ScAl (space group Pm-3m), Cu migration by the vacancy mechanism, on Sc's site, paired with a vacancy of Sc by RPBE on r2SCAN geometries (remark: not checked against measurements; may not be converged with the cell's size) => solute-vacancy binding energy (positive if they attract) 0.13 eV
AlNi (space group Pm-3m, cubic), vacancy-mediated Y diffusion, begun from Y on an Ni site and an Ni vacancy, lowest pair configuration with Y relocated to an Al site by r²SCAN (remark: not checked against measurements; may not be converged with the cell's size; the host rearranges differently round the pair and the lone vacancy) => solute-vacancy binding energy (positive if they attract) 0.61 eV
Ni3Si (space group Pm-3m), Bi migration by the vacancy mechanism, starting from Bi on Ni's site and a vacancy of Ni, whose lowest pair has Bi moved to Si's site by PBEsol on r2SCAN geometries (remark: not checked against measurements; the host rearranges differently round the pair and the lone vacancy) => solute-vacancy binding energy (positive if they attract) 1.75 eV
TiAl3 (space group I4/mmm), W migration by the vacancy mechanism, starting from W on Al's site and a vacancy of Al, whose lowest pair has W moved to Ti's site by optB86b-vdW on r2SCAN geometries (remark: not checked against measurements; a lower, disordered structure isn't counted; the host rearranges differently round the pair and the lone vacancy) => solute-vacancy binding energy (positive if they attract) 0.59 eV
RuSi (space group Pm-3m, cubic), vacancy-mediated Cr diffusion, occupying the Ru lattice site, associated with a missing Ru atom by optB86b-vdW on r2SCAN geometries (remark: not checked against measurements; may not be converged with the cell's size) => solute-vacancy binding energy (positive if they attract) -0.17 eV
Ti2CN (space group I41/amd), Sb migration by the vacancy mechanism, an ordered alloy, on Ti's site, paired with a vacancy of Ti by r²SCAN (remark: not checked against measurements) => solute-vacancy binding energy (positive if they attract) 0.46 eV
TiSi (space group Pnma, orthorhombic), vacancy-mediated Pt diffusion, on the Si site, paired with a V_Si, axes b < c < a by PBEsol on r2SCAN geometries (remark: not checked against measurements) => solute-vacancy binding energy (positive if they attract) 0.28 eV
MoN (space group Pnma, orthorhombic), vacancy-mediated Li diffusion, on the Mo site, paired with a V_Mo, axes b < c < a by PBEsol on r2SCAN geometries (remark: not checked against measurements; the perfect host can distort, which makes this less sure; a structure wasn't relaxed in its final electronic state) => solute-vacancy binding energy (positive if they attract) -0.13 eV
PtAl2 (space group Fm-3m), Re migration by the vacancy mechanism, on Al's site, paired with a vacancy of Al by r²SCAN (remark: not checked against measurements; a structure wasn't relaxed in its final electronic state) => solute-vacancy binding energy (positive if they attract) 0.52 eV
TiSi2 (space group Cmcm, orthorhombic), vacancy-mediated Ag diffusion, Ti-site substitution plus Ti vacancy, a < c < b cell convention by optB86b-vdW on r2SCAN geometries (remark: not checked against measurements) => solute-vacancy binding energy (positive if they attract) 0.31 eV
V2N (space group P-31m, trigonal), vacancy-mediated Mg diffusion, occupying the V lattice site, associated with a missing V atom by optB86b-vdW on r2SCAN geometries (remark: not checked against measurements) => solute-vacancy binding energy (positive if they attract) 0.27 eV
NbC (space group Fm-3m), Sc migration by the vacancy mechanism, on Nb's site, paired with a vacancy of Nb by PBEsol on r2SCAN geometries (remark: not checked against measurements; the ideal crystal is unstable in this method) => solute-vacancy binding energy (positive if they attract) -0.07 eV
Ni2Si (space group Pnma, orthorhombic), vacancy-mediated W diffusion, Ni-site species + V_Ni pair, cell setting with b < a < c by r²SCAN (remark: not checked against measurements) => solute-vacancy binding energy (positive if they attract) 0.19 eV
ZrSi2 (space group Cmcm), Hf migration by the vacancy mechanism, on Zr's site, paired with a vacancy of Zr, axes c < a < b by RPBE on r2SCAN geometries (remark: not checked against measurements) => solute-vacancy binding energy (positive if they attract) 0.03 eV
NiSi2 (space group Fm-3m), In migration by the vacancy mechanism, on Si's site, paired with a vacancy of Si by PBEsol on r2SCAN geometries (remark: not checked against measurements) => solute-vacancy binding energy (positive if they attract) 0.17 eV
Mo3Si (space group Pm-3n, cubic), vacancy-mediated La diffusion, occupying the Mo lattice site, associated with a missing Mo atom by optB86b-vdW on r2SCAN geometries (remark: not checked against measurements) => solute-vacancy binding energy (positive if they attract) 2.96 eV
CuAl2 (space group I4/mcm), Nb migration by the vacancy mechanism, on Al's site, paired with a vacancy of Al by RPBE on r2SCAN geometries (remark: not checked against measurements) => solute-vacancy binding energy (positive if they attract) 0.81 eV
AlTi2N (space group P63/mmc, hexagonal), vacancy-mediated Hf diffusion, occupying the Al lattice site, associated with a missing Al atom by RPBE on r2SCAN geometries (remark: not checked against measurements) => solute-vacancy binding energy (positive if they attract) 0.02 eV
HfB2 (space group P6/mmm, hexagonal), vacancy-mediated Sc diffusion, occupying the Hf lattice site, associated with a missing Hf atom by r²SCAN (remark: not checked against measurements; may not be converged with the cell's size) => solute-vacancy binding energy (positive if they attract) -0.20 eV
TaN (space group P-6m2), Be migration by the vacancy mechanism, on Ta's site, paired with a vacancy of Ta by RPBE on r2SCAN geometries (remark: not checked against measurements; a structure wasn't relaxed in its final electronic state) => solute-vacancy binding energy (positive if they attract) 1.27 eV
MoSi2 (space group I4/mmm), Sb migration by the vacancy mechanism, on Si's site, paired with a vacancy of Si by PBEsol on r2SCAN geometries (remark: not checked against measurements; may not be converged with the cell's size) => solute-vacancy binding energy (positive if they attract) 0.91 eV
NbAl3 (space group I4/mmm), Ta migration by the vacancy mechanism, on Al's site, paired with a vacancy of Al by RPBE on r2SCAN geometries (remark: not checked against measurements) => solute-vacancy binding energy (positive if they attract) 0.38 eV
TaSi2 (space group P6222), Ca migration by the vacancy mechanism, on Si's site, paired with a vacancy of Si by optB86b-vdW on r2SCAN geometries (remark: not checked against measurements) => solute-vacancy binding energy (positive if they attract) 1.32 eV
AlIr (space group Pm-3m, cubic), vacancy-mediated Sc diffusion, occupying the Al lattice site, associated with a missing Al atom by RPBE on r2SCAN geometries (remark: not checked against measurements) => solute-vacancy binding energy (positive if they attract) 0.00 eV
Nb4N3 (space group I4/mmm), Sn migration by the vacancy mechanism, on Nb's site, paired with a vacancy of Nb by optB86b-vdW on r2SCAN geometries (remark: not checked against measurements; the host rearranges differently round the pair and the lone vacancy) => solute-vacancy binding energy (positive if they attract) 0.70 eV
W2C (space group P-31m, trigonal), vacancy-mediated Ta diffusion, occupying the W lattice site, associated with a missing W atom by r²SCAN (remark: not checked against measurements) => solute-vacancy binding energy (positive if they attract) 0.05 eV
RhSi (space group Pnma, orthorhombic), vacancy-mediated Hf diffusion, Rh-site species + V_Rh pair, cell setting with b < a < c by r²SCAN (remark: not checked against measurements; may not be converged with the cell's size) => solute-vacancy binding energy (positive if they attract) 0.38 eV
ZrC (space group Fm-3m), Ge migration by the vacancy mechanism, on C's site, paired with a vacancy of C by RPBE on r2SCAN geometries (remark: not checked against measurements) => solute-vacancy binding energy (positive if they attract) 0.12 eV
WSi2 (space group I4/mmm, tetragonal), vacancy-mediated Ir diffusion, begun from Ir on an Si site and an Si vacancy, lowest pair configuration with Ir relocated to an W site by PBEsol on r2SCAN geometries (remark: not checked against measurements; may not be converged with the cell's size; the host rearranges differently round the pair and the lone vacancy) => solute-vacancy binding energy (positive if they attract) 0.75 eV
Ta2N (space group P-31m, trigonal), vacancy-mediated Mg diffusion, occupying the Ta lattice site, associated with a missing Ta atom by r²SCAN (remark: not checked against measurements) => solute-vacancy binding energy (positive if they attract) 0.00 eV
AlRh (space group Pm-3m, cubic), vacancy-mediated Ge diffusion, occupying the Al lattice site, associated with a missing Al atom by RPBE on r2SCAN geometries (remark: not checked against measurements) => solute-vacancy binding energy (positive if they attract) 0.37 eV
HfC (space group Fm-3m, cubic), vacancy-mediated Ti diffusion, occupying the Hf lattice site, associated with a missing Hf atom by optB86b-vdW on r2SCAN geometries (remark: not checked against measurements) => solute-vacancy binding energy (positive if they attract) 0.59 eV